Simulation summary

Compound, Symmetry, Functional, DOS within ~0.4 eV of EF [states/eV per atom]
La3IrNi2Sn3, "P31m, trigonal", HSE06, 0.344